RPBE gives Ag at the Σ5 (001) twist grain boundary in fcc Cu (1.56 solute atoms per nm²) (remark: the same calculation in r2SCAN missed its lab check) a segregation energy from its most stable site in bulk Cu (negative if bound) (most stable site) of -0.44 eV.